## CHCCHCO on Ru(10-11)
detailed balance with unit sticking on rev-vdW-DF2 results
remark: this method missed its lab check on binding energies
log10 k_des (s⁻¹) at 200 °C: -35.1
log10 k_des (s⁻¹) at 300 °C: -25.4
log10 k_des (s⁻¹) at 400 °C: -18.7

## CH3NC(CH3)NCH2 adsorbed on Al/Sc-terminated Al3Sc(111)
detailed balance with unit sticking on rev-vdW-DF2 results
remark: this method missed its lab check on binding energies
log10 k_des (s⁻¹) at 200 °C: -13.4
log10 k_des (s⁻¹) at 300 °C: -7.8
log10 k_des (s⁻¹) at 400 °C: -3.9